Calculated properties

(0 2 1)-oriented Ga2PtLa surface (#63)
functional: r²SCAN
surface energy per unit area: 1.14 J m-2

(0 1 3)-oriented BiY2O2 surface (#38)
functional: r²SCAN
surface energy per unit area: 0.75 J m-2

(14-50)-oriented Ru7TaTi6 surface (#148)
functional: r²SCAN
surface energy per unit area: 2.73 J m-2

Na2SnGeP2 (Pmn21), (012) surface
functional: r2SCAN+rVV10
remark: may be polar
surface energy per unit area: 0.74 J m-2

(21-30)-oriented wurtzite ZnTe surface (#186)
functional: r2SCAN+rVV10
surface energy per unit area: 0.40 J m-2
experiment: ZnTe (F-43m): surface energy = 0.56 J/m² ((110) face, fracture energy, fracture experiments)

(1 0 3)-oriented Al2CuO4 surface (#141)
functional: r2SCAN+U
remark: may be polar
surface energy per unit area: 1.65 J m-2

(1 1 0)-oriented full-Heusler VRu2Ge surface
functional: r2SCAN+rVV10
surface energy per unit area: 2.28 J m-2

quartz (SiO2) (#154), (01-11) facet
functional: r²SCAN
surface energy per unit area: 1.26 J m-2
experiment: SiO2 (quartz, P3121): mean surface energy = 0.78 J/m² (powder)

(0001)-oriented AlPt2Y surface (#194)
functional: r²SCAN
surface energy per unit area: 1.54 J m-2

(0 1 0)-oriented InZr3N surface (#63)
functional: r2SCAN+rVV10
surface energy per unit area: 1.98 J m-2

C15 HfCo2 (Fd-3m), (100) surface
functional: r²SCAN
surface energy per unit area: 2.59 J m-2

(1 1 0)-oriented Be2GeO4 surface (#122)
functional: r²SCAN
surface energy per unit area: 1.14 J m-2

La3Y2Al3O12 (Ia-3d), (110) surface
functional: GGA-PBEsol
surface energy per unit area: 1.85 J m-2

(1 1 1)-oriented Ga3Pt5 surface (#65)
functional: r²SCAN
surface energy per unit area: 1.39 J m-2

(10-14)-oriented ZrMgS2 surface (#194)
functional: r²SCAN
surface energy per unit area: 1.18 J m-2

TaNb3O6 (R-3), (10-11) surface
functional: r²SCAN
surface energy per unit area: 1.07 J m-2

(1 0 1)-oriented AlRe4V3 surface (#139)
functional: r²SCAN
surface energy per unit area: 3.48 J m-2

(1 0 3)-oriented La32CTe23 surface (#82)
functional: r2SCAN+rVV10
remark: perhaps lowered by a distortion
surface energy per unit area: 0.93 J m-2

(1 1 -2)-oriented Ga4Mn3 surface (#12)
functional: r²SCAN
surface energy per unit area: 1.04 J m-2

(12-32)-oriented InY3O6 surface (#148)
functional: r²SCAN
surface energy per unit area: 1.47 J m-2

(0001)-oriented Cu6Si surface (#166)
functional: r²SCAN
surface energy per unit area: 1.62 J m-2

Ti3Mo2Ru2 (R-3m), (01-12) surface
functional: r²SCAN
surface energy per unit area: 3.04 J m-2

(0 0 1)-oriented La2Si3 surface (#44)
functional: r²SCAN
surface energy per unit area: 0.87 J m-2

Mn2Sb2O7 (Fd-3m), (210) surface
functional: r2SCAN+U
remark: perhaps lowered by a distortion
surface energy per unit area: 1.15 J m-2